Computed values

## cation-anion co-doped m-HfO₂ (P21/c), Y on 6.25% of cation sites, H on 3.12% of anion sites, zero external stress, random alloy modelled by one Hf₃₀Y₂O₆₂H₂ SQS
r²SCAN+rVV10 results
unit-cell angle β: 99.2 deg
average volume per cation: 34.59 Å^3

## Hf₀.₅Zr₀.₅O₂:Zn,W (3.12 and 3.12 cat%, respectively) in the monoclinic P21/c phase, zero external stress, random alloy modelled by one Hf₁₅Zr₁₅ZnWO₆₄ SQS
r²SCAN+rVV10 results
unit-cell angle β: 99.1 deg
average volume per cation: 34.44 Å^3